Calculated properties

According to r2SCAN meta-GGA, the (210) antiperovskite Y3InC surface has a surface energy of 1.6 J/m2.
According to r2SCAN meta-GGA, the (111) LiMg3Pb2 surface (Pn-3m, no. 224) has a surface energy of 0.5 J/m2.
At the r2SCAN meta-GGA level, the (010) surface of Ta3NbC4 (Cmmm) shows a surface energy of 1.6 J/m2.
According to r2SCAN+rVV10, the (221) Sc4O surface (Cmce, no. 64) has a surface energy of 1.4 J/m2.
At the r2SCAN meta-GGA level, the (010) Ca2GaSbN4 surface (Pmn2_1, no. 31) shows a surface energy of 1.0 J/m2.
According to r2SCAN+rVV10, the (20-3) Ge3SbTe6 surface (P2_1/m, no. 11) has a surface energy of 0.3 J/m2.
At the r2SCAN meta-GGA level, the (001) surface of HfZr3O8 (I-42m) shows a surface energy of 1.4 J/m2.
According to r2SCAN meta-GGA, the (100) CaGa4O7 surface (C2/c, no. 15) has a surface energy of 1.2 J/m2.
According to r2SCAN meta-GGA, the (100) CuSc5S8 surface (F-43m, no. 216) has a surface energy of 0.5 J/m2.
At the r2SCAN+rVV10 level, the (011) surface of KBaPSe4 (Pnma) shows a surface energy of 0.3 J/m2.
According to r2SCAN meta-GGA, the (001) SrZn5 surface (Pnma, no. 62) (remark: perhaps lowered by a distortion) has a surface energy of 1.0 J/m2.
At the r2SCAN meta-GGA level, the (105) YRhGa3Ge surface (I4/mmm, no. 139) (remark: perhaps lowered by a distortion) shows a surface energy of 0.8 J/m2.
At the r2SCAN meta-GGA level, the (001) ScNbGe surface (P4/nmm, no. 129) shows a surface energy of 1.1 J/m2.
According to r2SCAN meta-GGA, the (001) surface of Zr12AgAl3 (P4/mmm) has a surface energy of 1.6 J/m2.
At the r2SCAN meta-GGA level, the (211) Zr2NbSi2 surface (P4/mbm, no. 127) shows a surface energy of 2.2 J/m2.
At the r2SCAN meta-GGA level, the (203) TiWRe surface (P4mm, no. 99) shows a surface energy of 3.5 J/m2.